Within Stillinger-Weber (force field), monoclinic CdHg3Se2STe in Cm, no. 8 is found to have a transverse speed of sound in a polycrystal of 1.670 km/s and an elastic Debye temperature of 182.2 K.
orthorhombic Na4TlI5 in Immm, no. 71 was studied in PBEsol, where its transverse speed of sound in a polycrystal equals 1.362 km/s and its elastic Debye temperature equals 138.7 K.
Within PET-MAD-S 1.6 (machine-learned potential), triclinic CdHgZn2Se3Te in P1, no. 1 is found to have a transverse speed of sound in a polycrystal of 1.801 km/s and an elastic Debye temperature of 199.8 K.
Within PBEsol, KRbSrZn2Se4 in Cm is found to have a transverse speed of sound in a polycrystal of 1.784 km/s and an elastic Debye temperature of 193.9 K.
orthorhombic Mg5SSe4 in Immm, no. 71 was studied in PBEsol, where its transverse speed of sound in a polycrystal equals 3.405 km/s and its elastic Debye temperature equals 415.7 K.
Within PET-OMAD-S (machine-learned potential), cubic MgBe3Se4 in P-43m, no. 215 is found to have a transverse speed of sound in a polycrystal of 2.951 km/s and an elastic Debye temperature of 366.4 K.
CsRbLi2BrCl3 in Cm was studied in PBEsol, where its transverse speed of sound in a polycrystal equals 1.664 km/s and its elastic Debye temperature equals 180.7 K.
Within PBEsol, ScAl2B2N5 in Imm2 is found to have a transverse speed of sound in a polycrystal of 4.830 km/s and an elastic Debye temperature of 774.9 K.